| compound | symmetry | functional | result |
|---|---|---|---|
| ε-Ag3Sn | Pmmn | r²SCAN | 0 K compliance matrix element S11 13.9 1/TPa; 0 K compliance matrix element S22 16.6 1/TPa; 0 K compliance matrix element S33 16.4 1/TPa; 0 K compliance matrix element S12 -5.29 1/TPa; 0 K compliance matrix element S13 -5.31 1/TPa; 0 K compliance matrix element S23 -7.09 1/TPa |
| rhombohedral Sb2Te3 | R-3m | r²SCAN+rVV10 | (s11 + s12) at T = 0 K 13.4 1/TPa; 0 K compliance matrix element S13 -7.60 1/TPa; 0 K compliance matrix element S33 39.1 1/TPa |